First-principles data

formula; space group; case; method; remark; result
Sb2O2(SeO3); Aem2; -; r²SCAN+rVV10; -; "separation between the self-trapped electron level and the bottom of the conduction band 2.97 eV; stabilization energy due to electron self-trapping 1.16 eV; electron self-trapping energy at a metal or metalloid site 0.00 eV"
InAg2BSe4; I-4, #82; -; HSE06; -; "theoretical smallest direct band-gap energy E_g,dir 1.67 eV; bandgap calculated with spin–orbit coupling (SOC) 1.55 eV"
HfScN2; R-3m, #166; neutral N vacancy; r2SCAN; -; vacancy-induced Δμ_tot 0.00 μB
AlCdBO4; I-4, #82; -; G0W0 from r²SCAN (with r²SCAN's spin-orbit coupling added); -; "theoretical direct bandgap E_g,dir (G0W0 with SOC) 6.48 eV; theoretical energy difference between the lowest direct and fundamental quasiparticle gaps (G₀W₀ including spin–orbit coupling) 0.51 eV"
In5PdCa(001) surface; P4/mmm, #123; -; r2SCAN; -; surface formation energy 0.7 J m-2
PdH6C4O4(102) surface; P21/m, #11; -; r²SCAN+rVV10; -; surface formation energy 0.1 J m-2
Ag2Al2TeSe3; C2; -; HSE06; -; theoretical band gap 2.2 eV
Hf2Sr3O7; Ccce, #68; -; HSE06; -; theoretical smallest direct band-gap energy E_g,dir 5.79 eV
MoTeSe; P-3m1, #164; -; rev-vdW-DF2; -; E_form -0.4 eV/atom
InLa3O6; Cmc21, #36; -; r2SCAN; -; compression modulus 119 GPa
La2Sc2O; P4/mmm; (001) surface; r²SCAN+rVV10; -; surface formation energy 1.0 J m-2
CoMoB; Pnma, #62; -; r²SCAN+rVV10; -; E_form -0.4 eV/atom
Al2Pd6La3; Im-3m, #229; -; r2SCAN; -; net spin moment 0.1 μ_B/atom
RbZn4As3; P4/mmm; (001) surface; r2SCAN; -; VBM depth below vacuum 1.6 eV
Zr2Nd2O7; Fd-3m, #227; -; HSE06; 4f levels left out; theoretical smallest direct band-gap energy E_g,dir 5.15 eV
Zn11Hf3; Cmmm, #65; -; r2SCAN; -; net spin moment 0.0 μ_B/atom
Ba2Cu2HfSe5; C2/m; -; r2SCAN; -; "G-modulus 27 GPa; elastic modulus 68 GPa"
Hf3CaN4; Cmmm, #65; -; r2SCAN; -; average volume per atom 12 Å^3/atom
ScRhO3; P21/c; -; r2SCAN; -; "G-modulus 79 GPa; elastic modulus 211 GPa"
CrFeMgO4; Imma, #74; -; r²SCAN+U; -; theoretical band gap 1.6 eV
Pd2Ca3; R-3, #148; species: O2; r2SCAN; -; "−ΔE_rxn for O2 uptake 12.02 eV per molecule; first-step O2 uptake by mass 4.8 %"
AlGaAg2O4; P2/m, #10; elements: metals; r2SCAN; -; ΔE for the lowest-energy site swap of two unlike atoms -0.04 eV
RhY3(010) surface; Pnma, #62; -; r2SCAN; on (010), with the saddle 0.08 eV below the gas; r2SCAN activation energy for H2 dissociation from the gas phase 0 eV
Zr5ZnPb3; P63/mcm; (0001) surface; r2SCAN; -; non-dissociative H2O adsorption energy with the r2SCAN functional -0.97 eV
AlGe26Te27; Fm-3m, #225; -; HSEsol; -; "mass per unit volume 6.38 g/cm^3; decomposition energy (negative if stable) 45 meV per atom"
SrP2(010) surface; P21/c, #14; -; r2SCAN; -; VBM depth below vacuum 2.9 eV
chalcopyrite CaGeN2; -; -; r²SCAN+rVV10; -; area fraction of {001} facets in the Wulff shape 1 %
VMg7Li8Rb8O16; P1, #1; -; r2SCAN; -; "mass per unit volume 3.50 g/cm^3; decomposition energy (negative if stable) 133 meV per atom; E_coh per atom 4.07 eV/atom"
Ga4Pd7Sm3; C2/m, #12; -; r2SCAN; -; E_form -0.9 eV/atom
Be2Nb3B4; C2/m, #12; -; r2SCAN; -; E_form -0.8 eV/atom
AlGa2N3(010) surface; Imm2, #44; -; r²SCAN+rVV10; -; "electron affinity E_ea calculated with a semilocal XC functional 3.33 eV; ionization potential (semilocal DFT) 6.27 eV"
Ga9Pt2Y3(130) surface; Immm, #71; -; r2SCAN; -; surface formation energy 1.1 J m-2